When BS [R-3, rhombohedral] is calculated with DFT (r2SCAN), the static dielectric constant κ is 5.9.